| Crystal | Functional | Remark | ΔE relative to R3̄m [meV per atom] |
|---|---|---|---|
| h-MgO | r2SCAN | doubtful: it includes the strain energy of another functional's geometry | -3.61 |